Relaxed structures from a DFT study of HCHO adsorbed on Al-terminated D023-ZrAl3(110)

They can include metastable forms and reference structures, such as a clean host or a free molecule. Learned potentials proposed many of the starting structures, and made any amorphous part.

A slab (Al66CH2OZr18), relaxed in rev-vdW-DF2 with the first 48 atoms held:
88
Lattice="12.1265 0 0 -0.2084 12.1247 0 0 0 25" pbc="T T F"
Al 6.063 0 6
Al 0.993 1.01 6
Al 8.05 2.021 6
Al 2.979 3.031 6
Al 10.036 4.042 6
Al 4.966 5.052 6
Al -0.104 6.062 6
Al 6.952 7.073 6
Al 1.882 8.083 6
Al 8.938 9.094 6
Al 3.869 10.104 6
Al 10.925 11.114 6
Al 3.529 0.505 7.417
Zr 10.662 1.439 7.417
Zr 5.437 2.602 7.417
Al 0.444 3.537 7.417
Al 7.502 4.546 7.417
Zr 2.508 5.481 7.417
Zr 9.41 6.644 7.417
Al 4.416 7.579 7.417
Al 11.474 8.588 7.417
Zr 6.481 9.523 7.417
Zr 1.256 10.685 7.417
Al 8.389 11.62 7.417
Al 6.063 0 8.834
Al 0.993 1.01 8.834
Al 8.05 2.021 8.834
Al 2.979 3.031 8.834
Al 10.036 4.042 8.834
Al 4.966 5.052 8.834
Al -0.104 6.062 8.834
Al 6.952 7.073 8.834
Al 1.882 8.083 8.834
Al 8.938 9.094 8.834
Al 3.869 10.104 8.834
Al 10.925 11.114 8.834
Zr 3.451 0.581 10.25
Al 10.584 1.516 10.25
Al 5.515 2.525 10.25
Zr 0.522 3.46 10.25
Zr 7.423 4.623 10.25
Al 2.43 5.558 10.25
Al 9.488 6.567 10.25
Zr 4.495 7.502 10.25
Zr 11.396 8.665 10.25
Al 6.403 9.599 10.25
Al 1.334 10.608 10.25
Zr 8.467 11.543 10.25
Al 8.055 2.013 11.585
Al 10.036 4.044 11.579
Al 12.018 6.063 11.58
Al 1.891 8.08 11.578
Al 5.845 12.114 11.609
Al 1.021 1.024 11.711
Al 2.973 3.009 11.716
Al 4.98 5.073 11.721
Al 6.922 7.079 11.73
Al 8.932 9.112 11.723
Al 3.879 10.108 11.704
Al 10.9 11.104 11.711
Zr 10.698 1.464 13.031
Zr 2.491 5.463 13.042
Zr 9.4 6.64 13.041
Zr 1.222 10.662 13.026
Zr 5.457 2.602 13.054
Zr 6.463 9.588 13.158
Al 8.517 11.597 13.33
Al 3.527 0.486 13.354
Al 0.531 3.457 13.442
Al 7.426 4.635 13.409
Al 4.425 7.547 13.405
Al 11.376 8.644 13.36
Al 8.14 2.092 14.231
Al 10.051 4.057 14.227
Al 11.994 6.039 14.228
Al 1.75 8 14.22
Al 6.261 0.199 14.281
Al 1.054 0.987 14.537
Al 2.992 2.975 14.541
Al 4.96 5.074 14.533
Al 6.911 7.069 14.539
Al 8.988 9.122 14.531
Al 3.517 9.948 14.486
Al 10.918 11.109 14.535
O 5.942 10.732 15.108
C 4.811 10.318 15.953
H 5.135 9.424 16.513
H 4.585 11.121 16.675

A slab (Al66CH2OZr18), relaxed in rev-vdW-DF2 with the first 48 atoms held:
88
Lattice="12.1265 0 0 -0.2084 12.1247 0 0 0 25" pbc="T T F"
Al 6.063 0 6
Al 0.993 1.01 6
Al 8.05 2.021 6
Al 2.979 3.031 6
Al 10.036 4.042 6
Al 4.966 5.052 6
Al -0.104 6.062 6
Al 6.952 7.073 6
Al 1.882 8.083 6
Al 8.938 9.094 6
Al 3.869 10.104 6
Al 10.925 11.114 6
Al 3.529 0.505 7.417
Zr 10.662 1.439 7.417
Zr 5.437 2.602 7.417
Al 0.444 3.537 7.417
Al 7.502 4.546 7.417
Zr 2.508 5.481 7.417
Zr 9.41 6.644 7.417
Al 4.416 7.579 7.417
Al 11.474 8.588 7.417
Zr 6.481 9.523 7.417
Zr 1.256 10.685 7.417
Al 8.389 11.62 7.417
Al 6.063 0 8.834
Al 0.993 1.01 8.834
Al 8.05 2.021 8.834
Al 2.979 3.031 8.834
Al 10.036 4.042 8.834
Al 4.966 5.052 8.834
Al -0.104 6.062 8.834
Al 6.952 7.073 8.834
Al 1.882 8.083 8.834
Al 8.938 9.094 8.834
Al 3.869 10.104 8.834
Al 10.925 11.114 8.834
Zr 3.451 0.581 10.25
Al 10.584 1.516 10.25
Al 5.515 2.525 10.25
Zr 0.522 3.46 10.25
Zr 7.423 4.623 10.25
Al 2.43 5.558 10.25
Al 9.488 6.567 10.25
Zr 4.495 7.502 10.25
Zr 11.396 8.665 10.25
Al 6.403 9.599 10.25
Al 1.334 10.608 10.25
Zr 8.467 11.543 10.25
Al 8.055 2.015 11.585
Al 10.037 4.041 11.586
Al 12.015 6.064 11.585
Al 1.876 8.089 11.585
Al 3.868 10.105 11.586
Al 5.856 12.117 11.585
Al 1.007 1.024 11.721
Al 2.97 3.022 11.716
Al 4.974 5.061 11.717
Al 6.939 7.059 11.717
Al 8.951 9.106 11.728
Al 10.909 11.098 11.747
Zr 10.666 1.456 13.043
Zr 5.456 2.578 13.046
Zr 2.484 5.5 13.046
Zr 9.402 6.633 13.046
Zr 6.47 9.515 13.046
Zr 1.272 10.689 13.043
Al 3.48 0.567 13.41
Al 0.507 3.489 13.41
Al 7.437 4.586 13.408
Al 4.458 7.515 13.408
Al 11.374 8.693 13.374
Al 8.496 11.523 13.373
Al 8.068 2.003 14.241
Al 10.036 4.043 14.228
Al 12 6.08 14.241
Al 1.864 8.101 14.241
Al 3.87 10.104 14.228
Al 5.873 12.103 14.241
Al 1.03 1.048 14.525
Al 2.977 3.029 14.52
Al 4.96 5.047 14.52
Al 6.894 7.014 14.52
Al 8.82 8.972 14.735
Al 11.025 11.217 14.738
O 9.314 9.476 16.316
C 10.308 10.489 16.495
H 11.148 10.076 17.087
H 9.878 11.322 17.084

A slab (Al66CH2OZr18), relaxed in rev-vdW-DF2 with the first 48 atoms held:
88
Lattice="12.1265 0 0 -0.2084 12.1247 0 0 0 25" pbc="T T F"
Al 6.063 0 6
Al 0.993 1.01 6
Al 8.05 2.021 6
Al 2.979 3.031 6
Al 10.036 4.042 6
Al 4.966 5.052 6
Al -0.104 6.062 6
Al 6.952 7.073 6
Al 1.882 8.083 6
Al 8.938 9.094 6
Al 3.869 10.104 6
Al 10.925 11.114 6
Al 3.529 0.505 7.417
Zr 10.662 1.439 7.417
Zr 5.437 2.602 7.417
Al 0.444 3.537 7.417
Al 7.502 4.546 7.417
Zr 2.508 5.481 7.417
Zr 9.41 6.644 7.417
Al 4.416 7.579 7.417
Al 11.474 8.588 7.417
Zr 6.481 9.523 7.417
Zr 1.256 10.685 7.417
Al 8.389 11.62 7.417
Al 6.063 0 8.834
Al 0.993 1.01 8.834
Al 8.05 2.021 8.834
Al 2.979 3.031 8.834
Al 10.036 4.042 8.834
Al 4.966 5.052 8.834
Al -0.104 6.062 8.834
Al 6.952 7.073 8.834
Al 1.882 8.083 8.834
Al 8.938 9.094 8.834
Al 3.869 10.104 8.834
Al 10.925 11.114 8.834
Zr 3.451 0.581 10.25
Al 10.584 1.516 10.25
Al 5.515 2.525 10.25
Zr 0.522 3.46 10.25
Zr 7.423 4.623 10.25
Al 2.43 5.558 10.25
Al 9.488 6.567 10.25
Zr 4.495 7.502 10.25
Zr 11.396 8.665 10.25
Al 6.403 9.599 10.25
Al 1.334 10.608 10.25
Zr 8.467 11.543 10.25
Al 6.062 0.001 11.585
Al 8.056 2.013 11.588
Al 10.034 4.024 11.579
Al -0.094 6.075 11.564
Al 1.89 8.083 11.578
Al 3.869 10.108 11.58
Al 4.985 5.059 11.719
Al 6.947 7.062 11.713
Al 8.951 9.098 11.715
Al 10.916 11.109 11.72
Al 1.02 1.052 11.799
Al 2.939 3.031 11.771
Zr 2.517 5.533 13.019
Zr 9.431 6.611 13.033
Zr 6.467 9.538 13.036
Zr 1.26 10.648 13.029
Zr 10.665 1.435 13.081
Zr 5.452 2.585 13.059
Al 3.439 0.574 13.389
Al 7.455 4.605 13.403
Al 4.479 7.552 13.381
Al 11.409 8.612 13.373
Al 8.434 11.557 13.382
Al 0.611 3.4 13.927
Al 8.056 2.017 14.235
Al 10.06 4.021 14.236
Al -0.075 6.041 14.214
Al 1.881 8.088 14.222
Al 3.858 10.114 14.235
Al 5.851 12.117 14.24
Al 5.028 5.158 14.532
Al 6.963 7.077 14.519
Al 8.933 9.069 14.514
Al 10.829 10.999 14.516
Al 3.248 3.214 14.625
Al 0.841 0.614 14.799
O 1.698 3.006 15.547
C 1.405 1.77 16.321
H 2.316 1.485 16.872
H 0.622 2.024 17.052

A slab (Al66CH2OZr18), relaxed in rev-vdW-DF2 with the first 48 atoms held:
88
Lattice="12.1265 0 0 -0.2084 12.1247 0 0 0 25" pbc="T T F"
Al 6.063 0 6
Al 0.993 1.01 6
Al 8.05 2.021 6
Al 2.979 3.031 6
Al 10.036 4.042 6
Al 4.966 5.052 6
Al -0.104 6.062 6
Al 6.952 7.073 6
Al 1.882 8.083 6
Al 8.938 9.094 6
Al 3.869 10.104 6
Al 10.925 11.114 6
Al 3.529 0.505 7.417
Zr 10.662 1.439 7.417
Zr 5.437 2.602 7.417
Al 0.444 3.537 7.417
Al 7.502 4.546 7.417
Zr 2.508 5.481 7.417
Zr 9.41 6.644 7.417
Al 4.416 7.579 7.417
Al 11.474 8.588 7.417
Zr 6.481 9.523 7.417
Zr 1.256 10.685 7.417
Al 8.389 11.62 7.417
Al 6.063 0 8.834
Al 0.993 1.01 8.834
Al 8.05 2.021 8.834
Al 2.979 3.031 8.834
Al 10.036 4.042 8.834
Al 4.966 5.052 8.834
Al -0.104 6.062 8.834
Al 6.952 7.073 8.834
Al 1.882 8.083 8.834
Al 8.938 9.094 8.834
Al 3.869 10.104 8.834
Al 10.925 11.114 8.834
Zr 3.451 0.581 10.25
Al 10.584 1.516 10.25
Al 5.515 2.525 10.25
Zr 0.522 3.46 10.25
Zr 7.423 4.623 10.25
Al 2.43 5.558 10.25
Al 9.488 6.567 10.25
Zr 4.495 7.502 10.25
Zr 11.396 8.665 10.25
Al 6.403 9.599 10.25
Al 1.334 10.608 10.25
Zr 8.467 11.543 10.25
Al 8.048 2.01 11.603
Al 10.037 4.043 11.59
Al -0.105 6.061 11.59
Al 1.893 8.085 11.603
Al 3.879 10.116 11.588
Al 5.843 12.114 11.588
Al 1.014 1.022 11.718
Al 2.968 3.011 11.718
Al 4.976 5.066 11.721
Al 6.926 7.071 11.723
Al 8.94 9.12 11.723
Al 10.911 11.104 11.721
Zr 10.682 1.464 13.045
Zr 2.485 5.461 13.045
Zr 5.452 2.592 13.055
Zr 9.386 6.667 13.09
Zr 6.455 9.549 13.139
Zr 1.266 10.671 13.055
Al 7.451 4.576 13.343
Al 11.443 8.638 13.344
Al 3.492 0.541 13.358
Al 0.517 3.465 13.427
Al 4.449 7.48 13.364
Al 8.488 11.59 13.362
Al 6.2 0.151 14.25
Al 8.121 2.066 14.27
Al 10.054 4.059 14.25
Al 12.005 6.045 14.251
Al 1.838 8.012 14.27
Al 3.721 9.965 14.251
Al 4.967 5.054 14.548
Al 6.937 6.989 14.536
Al 9.02 9.111 14.536
Al 10.922 11.114 14.548
Al 1.026 1.013 14.553
Al 2.978 2.998 14.553
O 5.385 10.601 15.02
C 6.361 9.646 15.574
H 5.814 8.922 16.197
H 7.074 10.208 16.196

A slab (Al66CH2OZr18), relaxed in rev-vdW-DF2 with the first 48 atoms held:
88
Lattice="12.1265 0 0 -0.2084 12.1247 0 0 0 25" pbc="T T F"
Al 6.063 0 6
Al 0.993 1.01 6
Al 8.05 2.021 6
Al 2.979 3.031 6
Al 10.036 4.042 6
Al 4.966 5.052 6
Al -0.104 6.062 6
Al 6.952 7.073 6
Al 1.882 8.083 6
Al 8.938 9.094 6
Al 3.869 10.104 6
Al 10.925 11.114 6
Al 3.529 0.505 7.417
Zr 10.662 1.439 7.417
Zr 5.437 2.602 7.417
Al 0.444 3.537 7.417
Al 7.502 4.546 7.417
Zr 2.508 5.481 7.417
Zr 9.41 6.644 7.417
Al 4.416 7.579 7.417
Al 11.474 8.588 7.417
Zr 6.481 9.523 7.417
Zr 1.256 10.685 7.417
Al 8.389 11.62 7.417
Al 6.063 0 8.834
Al 0.993 1.01 8.834
Al 8.05 2.021 8.834
Al 2.979 3.031 8.834
Al 10.036 4.042 8.834
Al 4.966 5.052 8.834
Al -0.104 6.062 8.834
Al 6.952 7.073 8.834
Al 1.882 8.083 8.834
Al 8.938 9.094 8.834
Al 3.869 10.104 8.834
Al 10.925 11.114 8.834
Zr 3.451 0.581 10.25
Al 10.584 1.516 10.25
Al 5.515 2.525 10.25
Zr 0.522 3.46 10.25
Zr 7.423 4.623 10.25
Al 2.43 5.558 10.25
Al 9.488 6.567 10.25
Zr 4.495 7.502 10.25
Zr 11.396 8.665 10.25
Al 6.403 9.599 10.25
Al 1.334 10.608 10.25
Zr 8.467 11.543 10.25
Al 6.054 0.011 11.585
Al 8.035 2.021 11.579
Al 10.018 4.048 11.583
Al -0.104 6.06 11.588
Al 1.88 8.081 11.586
Al 3.864 10.11 11.583
Al 0.988 1.012 11.704
Al 6.951 7.071 11.709
Al 8.95 9.116 11.715
Al 10.905 11.097 11.714
Al 2.979 3.002 11.778
Al 4.986 5.056 11.752
Zr 10.62 1.449 13.024
Zr 2.492 5.494 13.048
Zr 9.438 6.661 13.034
Zr 6.465 9.547 13.045
Zr 1.254 10.668 13.041
Zr 5.452 2.634 13.171
Al 7.486 4.648 13.312
Al 3.42 0.599 13.408
Al 0.437 3.499 13.36
Al 4.434 7.589 13.35
Al 11.406 8.662 13.411
Al 8.44 11.565 13.417
Al 6.045 0.003 14.241
Al 8.076 2.042 14.234
Al 10.024 4.058 14.245
Al -0.104 6.075 14.243
Al 1.869 8.081 14.244
Al 3.855 10.134 14.244
Al 0.93 0.994 14.496
Al 6.95 7.073 14.512
Al 8.943 9.108 14.539
Al 10.903 11.112 14.534
Al 4.968 5.185 14.579
Al 2.713 3.052 14.706
O 5.227 3.526 15.309
C 4.131 2.999 16.134
H 4.418 1.983 16.452
H 4.008 3.63 17.031
